Computed values

13.1 Br atoms nm⁻² on initially bare Si$_{0.5}$Ge$_{0.5}$(100) with p(2×2) buckled dimers, removal of one surface atom as GeBr4(g), 1.23 nm² cell / rev-vdW-DF2//r²SCAN+rVV10 (remark: not checked against measurements; a rebuilt layer, which a real surface needn't reach; an upper bound; one random arrangement of the alloy) / ΔE$_{removal}$ at the most favorable site found, with any ligands drawn from the surface 2.39 eV
V_O defect in amorphous InGaZnO$_{4}$ with a low density of 4.75 g/cm³, 31 sampled sites that can trap electrons, Fermi level at the conduction band minimum / HISS (remark: a learned potential made the glass; not checked against measurements) / fraction of sites where charge state 0 has the lowest formation energy 90 % / fraction of sites where charge state +2 has the lowest formation energy 10 %
(101) surface of α-cristobalite SiO$_{2}$ with a single-silanol density of 4.9 nm⁻², etch step (*O)ZrF3 + HF(g) → *OH + ZrF4(g) (HF breaking the last Zr-O back bond; once the site has reacted with 2 HF; Zr in place of the reacting Si atom; the site also has a dative bond to *OH), 1.63 nm² cell / transition-state theory on rev-vdW-DF2//r²SCAN+rVV10 (remark: r2SCAN+rVV10 missed its lab check on barriers; the products lie above the transition state; the saddle may be that of another motion) / decadic logarithm of the barrier-crossing frequency per vacant site in s⁻¹ from the gas at 1 Torr and 25 °C -1.7 / decadic logarithm of the barrier-crossing frequency per vacant site in s⁻¹ from the gas at 1 Torr and 250 °C -0.2 / decadic logarithm of the barrier-crossing frequency per vacant site in s⁻¹ from the gas at 1 Torr and 600 °C 0.7 / log10 of the forward rate constant (s⁻¹) at 25 °C, starting from the adsorbed reactant -0.3 / log10 of the forward rate constant (s⁻¹) at 250 °C, starting from the adsorbed reactant 4.9 / log10 of the forward rate constant (s⁻¹) at 600 °C, starting from the adsorbed reactant 7.6
reaction MoCp2Cl2* → Mo(cyclo[CCHCHCHCH])CpCl2* + H* on Mo(110) precovered with 14.3 Zn per nm², 1.75 nm² cell / RPBE//rev-vdW-DF2 (remark: the barrier may be too high, as the path starts above the reactants' lowest state) / forward barrier E$_{a}$,fwd, referenced to the adsorbed reactant 1.61 eV / E$_{TS}$ − E(gas-phase reactant) 1.59 eV